DFT results

| compound | symmetry | case | method | remark | result |
|---|---|---|---|---|---|
| orthorhombic CrAs<sub>2</sub>(010) slab | Cmc2<sub>1</sub>, #36 | 22.7 Å film | rSCAN | - | work function 5.00 eV |
| trigonal Hf<sub>4</sub>Cr<sub>2</sub>CN<sub>5</sub> | P-3m1, #164 | neutral carbon vacancy defect, 48-atom cell | DFT-HSE06 | - | net spin moment of the cell 22.24 μB; largest spin moment on one atom 2.874 μB |
| monoclinic Pb<sub>2</sub>CdSnTe<sub>4</sub> | P2/m, #10 | tellurium-site arsenic (next to 1 Cd, 3 Pb and 2 Sn), 4.17% As | SG4 | - | theoretical gap between filled and empty levels 0.000 eV |
| HfAs | Cmcm | - | DFT-r2SCAN | - | density of states within about 0.4 eV of the Fermi level 0.395 states/eV per atom |
| tetragonal CaAu<sub>6</sub>Si<sub>2</sub> | P4/mmm, #123 | neutral silicon-on-gold antisite defect (8-fold site), 36-atom cell | DFT-r2SCAN | - | mean outward shift of the defect site's first shell of neighbours -0.066 Å; largest shift of a host atom 0.226 Å |
| monoclinic In<sub>3</sub>Al<sub>2</sub>N<sub>3</sub>P<sub>2</sub>(010) slab | Cm, #8 | 5.4 Å film | HSEsol | - | theoretical band gap 1.35 eV |
| Ba2BiNbO6 | I4/m | neutral Nb vacancy, 40-atom cell | DFT-HSE06 | doubtful: a missing or small moment may come from starting with too little spin, or none | theoretical gap between filled and empty levels 0.000 eV |
| trigonal GaAl<sub>5</sub>As<sub>4</sub>Sb<sub>2</sub> | P3m1, #156 | - | DFT-r2SCAN | - | lattice constant a 4.120 Å; lattice constant c 20.40 Å |
| monoclinic Ni<sub>3</sub>Fe | Cm, #8 | neutral carbon interstitial defect, 32-atom cell | DFT-r2SCAN | - | density of states within about 0.4 eV of the Fermi level 0.848 states/eV per atom; spin polarisation near the Fermi level -62.88 %; net spin moment of the cell 38.75 μB; largest spin moment on one atom 3.082 μB |
| CdZnO2 | Cmc21 | (010) surface, 12.6 Å film | DFT-HSE06 | - | theoretical smallest direct gap 1.299 eV |
| orthorhombic CdHgSTe | I2<sub>1</sub>2<sub>1</sub>2<sub>1</sub>, #24 | neutral sulfur vacancy defect, 32-atom cell, from the pure elements | DFT-r2SCAN | - | formation energy 1.70 eV |
| ZrTa5NiGe2 | Amm2 | - | DFT-PBEsol | - | density of states within about 0.4 eV of the Fermi level 0.494 states/eV per atom; energy of mixing from Zr6NiGe2 and Ta6NiGe2 in the P-62m structure 35.88 meV/atom |
| tetragonal BaPt<sub>4</sub>Si<sub>4</sub>(001) slab | I4/m, #87 | 6.9 Å film | r2SCAN+SOC | - | theoretical band gap 0.00 eV |
| monoclinic Ag<sub>2</sub>In<sub>2</sub>SO<sub>3</sub> | Pm, #6 | neutral silver vacancy defect (next to 2 O), 32-atom cell | DFT-HSE06 | - | theoretical widest gap near the Fermi level 0.203 eV; theoretical gap between filled and empty levels 0.000 eV |
| tetragonal Nb<sub>2</sub>WSi<sub>2</sub> | P4/mbm, #127 | - | PBEsol+DMFT | - | largest lasting moment of a d shell in the paramagnet 0.076 μB; largest instantaneous moment of a d shell 1.706 μB; mass enhancement of the quasiparticles 1.054 |
| rhombohedral FeCo<sub>4</sub>Ni<sub>2</sub>(11-20) slab | R3m, #160 | 4.9 Å film | MEAM (force field) | doubtful: the cell isn't fully relaxed | surface energy 2.09 J/m² |
| orthorhombic Ti<sub>6</sub>MoCo<sub>5</sub> | Immm, #71 | - | EAM (force field) | - | shear modulus (Hill average) 34.25 GPa; Young's modulus (Hill average) 94.29 GPa; Poisson's ratio (Hill average) 0.377; longitudinal speed of sound in a polycrystal 5.215 km/s; transverse speed of sound in a polycrystal 2.320 km/s; elastic Debye temperature 317.9 K |
| BiCuO2 | C2/m | - | DFT-HSE06 | - | lattice constant a 3.700 Å; lattice constant c 17.41 Å; density 7.353 g/cm³; mean distance to the nearest neighbour 1.964 Å; mean distance from Bi to its 6 nearest neighbours 2.393 Å |
| monoclinic UMo<sub>2</sub>O<sub>6</sub> | C2/m, #12 | - | DFT-PBEsol | doubtful | density of states within about 0.4 eV of the Fermi level 0.742 states/eV per atom; spin polarisation near the Fermi level 61.28 % |
| tetragonal Ti<sub>4</sub>CuBi<sub>2</sub>(101) slab | I4/mcm, #140 | 10.9 Å film | DFT-HSE06 | - | density of states within about 0.2 eV of the Fermi level 0.659 states/eV per atom |
| cubic Tl<sub>2</sub>ReCl<sub>6</sub>(111) slab | Fm-3m, #225 | 16.9 Å film | HISS | not the ground state | electron affinity 3.94 eV |
| W5MoN6 | P3m1 | neutral N vacancy (site 3 of 6), 48-atom cell | DFT-r2SCAN | - | mean outward shift of the defect site's first shell of neighbours -0.108 Å; largest shift of a host atom 0.124 Å |
| tetragonal BaCdAsF(100) slab | P4/nmm, #129 | 6.6 Å film | DFT-PBEsol | - | theoretical smallest direct gap 0.771 eV |
| orthorhombic Mg<sub>2</sub>CdY<sub>3</sub>Au<sub>2</sub>Ag | Amm2, #38 | - | WC | doubtful: it includes the strain energy of another functional's geometry | energy of mixing from Mg3Y3Au2Ag and Cd3Y3Au2Ag in the P-62m structure -10.21 meV/atom |